First-principles data

Q: What does r2SCAN+D3(BJ) give for MgSnO3 [P21/m] (on the lattice of MgGeO3)?
A: The calculated smallest direct gap is 2.123 eV.